{"compound": "NbC", "space_group": "Fm-3m", "system": "V migration by the vacancy mechanism, on Nb's site, paired with a vacancy of Nb", "method": "r²SCAN", "QTAIM charge of V in the ground-state configuration [e]": 1.54, "magnetic moment of V in the lowest-energy state [Bohr magnetons]": 0.94, "defect relaxation volume in the ground state [Å3]": -6.5, "shortest V-C distance in the lowest-energy state [angstrom]": 2.16}